First-principles data

We ran optB88-vdW//rev-vdW-DF2 on the reaction cyclo[C(CH2CH3)(O)CHCHCHCH]* + O* → cyclo[C(CH2CH3)(O)CHCCHCH]* + OH* on Rh(211) (remark: the same calculation in rev-vdW-DF2 missed its lab check; a lower minimum lies just before the saddle) and found that its E$_{act}$ vs. separately adsorbed reactants is 0.98 eV.
When ScCuSi (No. 189) (r2SCAN structure) is calculated with HSE06 + Boltzmann transport with a constant mean free path (remark: the same calculation in r2SCAN missed its lab check; so anisotropic that a polycrystal's value can lie far from the mean), the normal Hall coefficient at 295 K (low field along a, negative for n-type conduction) is -13.0 ×10⁻¹⁰ m³/C, the weak-field ordinary Hall constant at 295 K for a c-axis field (positive if hole-like) is 21.7 ×10⁻¹⁰ m³/C and the direction-averaged ordinary low-field Hall coefficient R$_{H}$ at 295 K (negative for electrons) is -1.40 ×10⁻¹⁰ m³/C.
We ran HSE06 on r2SCAN+rVV10 geometries on w-CuI with a 180° domain wall on (10$\bar{1}$0) (the zigzag inversion boundary IDB*) (remark: not checked against measurements; a lower form on the path isn't counted) and found that its σ$_{DW}$ is 127.7 mJ/m² and its energy barrier for domain-wall motion by one step, per unit area is 95.6 mJ/m².
We ran r2SCAN+rVV10 on Ag_2 cluster on the bare WC(0001) surface with W as the outermost layer (lowest flat-lying form) and found that its shortest Ag-Ag distance in the cluster is 2.90 Å, its shortest adsorbate–W(surface) distance is 2.75 Å, its Q$_{Bader}$ of the cluster is -0.45 e, its Hirshfeld net spin population N↑ − N↓ of the cluster is 0.0 μ_B and its cluster adhesion energy referenced to the unrelaxed gas-phase cluster in its supported shape (positive means bound) is 4.63 eV.
When α-cristobalite SiO$_{2}$(101) featuring 4.9 non-geminal silanols per nm², after F-for-OH exchange of 2.5 per nm² (1.63 nm² cell) is calculated with HSE06//r2SCAN+rVV10, the vacuum level shift relative to the unmodified surface, referenced to the electrostatic potential deep in the slab is 0.42 eV.
We ran DD-PBE0 on H_i in a-In-Zn-O (In:Zn = 1:5) (150-atom sample no. 5) (remark: a learned potential made the glass; the activation energy is too high, to judge by measurements) and found that its E$_{m}$ (long-range, from the deepest site), q = +1 is 1.24 eV.
When Al(EtCp)(CH3)2 adsorbed on Al/Ir-terminated IrAl(110) is calculated with rev-vdW-DF2, the ΔZPE_ads is 0.03 eV, the net Bader charge of the adsorbate is 0.05 e, the work function change upon adsorption at one adsorbate per 1.79 nm² is -0.70 eV and the highest unscaled harmonic adsorbate frequency ω$_{max}$ is 3058 cm⁻¹.
When the He + Pt system (two neutral atoms in free space) (lowest electronic state found, relative to the separate atoms) is calculated with scalar-relativistic Hartree-Fock (remark: not checked against measurements; lacks spin-orbit coupling, which matters here), the interaction energy at a separation of 1.2 Å is 6.527 eV, the interaction energy at a separation of 1.3 Å is 4.197 eV, the interaction energy at a separation of 1.4 Å is 2.866 eV, the interaction energy at a separation of 1.5 Å is 2.053 eV, the interaction energy at a separation of 1.6 Å is 1.540 eV and the interaction energy at a separation of 1.8 Å is 0.838 eV.
We ran ωB97M-V//ωB97X-D3(BJ) on the gas-phase dissociative electron attachment e⁻ + WO2(OEt)2 → WO2(OEt) + OEt⁻ (remark: not checked against measurements) and found that its thermochemical onset at 0 K is 2.98 eV.
When the transition state for the gas-phase addition reaction WO$_{2}$Cl$_{2}$ + HCHO → W(HCOO)(OH)Cl$_{2}$ (singlet path, step 1 of 2) is calculated with ωB97X-D3(BJ), the order of the additional oxygen-carbon bond between the two reacting species from Mayer analysis is 0.32 and the sum of Hirshfeld charges on the atoms of the first reactant is -0.11 e.
We ran hybrid DFT (HSE06) on Ca substituting for In ($\mathrm{Ca_{In}}$) in indium(III) phosphide (remark: not checked against measurements) and found that its highest stable charge state is 0.00 e and its lower limit of the stable charge states is -1 e.
We ran hybrid DFT (HSE06) on Y substituting for Ca ($\mathrm{Y_{Ca}}$) in calcium fluoride (No. 225) (with the pure elements as reservoirs) (remark: a hybrid suits this metal reservoir poorly; not checked against measurements) and found that its formation energy with the Fermi level at midgap is -2.02 eV, its energetically most favorable charge state, Fermi level halfway between VBM and CBM is 1 e, its charge-state +1 formation energy (E$_{F}$ at the VB maximum) is -6.74 eV and its charge-state 0 formation energy (E$_{F}$ at the VB maximum) is 2.10 eV.